Simulation summary

- 3C-SiC (space group F-43m, cubic), complex of the H interstitial and the H interstitial, lowest-energy configuration for each charge state: r²SCAN (remark: the pair may not be bound; not checked against measurements) ε(2+/0) − E_v 0.41 eV, pressure coefficient of the (+2/0) transition level relative to the valence band maximum 11 meV/GPa, ∂(E_CBM − ε(+2/0))/∂P -13 meV/GPa
- Si, substitutional Pt impurity, lowest-energy configuration for each charge state: DD-r2SCAN ε(2+/+) − E_v 0.06 eV, pressure coefficient of the (+2/+1) transition level relative to the valence band maximum -3 meV/GPa, ∂(E_CBM − ε(+2/+1))/∂P -14 meV/GPa [observed: Si (Fd-3m): defect level above the valence band = 0.09 eV (single crystal, for Pt, double donor, +/++, substitutional, DLTS)]
- h-BN (space group P63/mmc), Re on B's site: G0W0@r2SCAN + r2SCAN+rVV10 relaxation energies (remark: spin-orbit coupling matters here, and is left out; less sure for a partly filled d or f shell; the host's gap may be too narrow; not converged with the cell's size; not checked against measurements) ε(+/0) − E_v 2.62 eV, ε(0/-) − E_v 4.26 eV, ε(-/2-) − E_v 5.53 eV
- cubic TiSrO3 (space group Pm-3m, cubic), B substitutional on Sr: r2SCAN with HSE06 band edges + a hydrogenic model with r2SCAN's band mass (remark: the host's gap is unsure; this method missed its lab check) ε(+/0) − E_v 3.33 eV, E_c − ε(+/0) 0.00 eV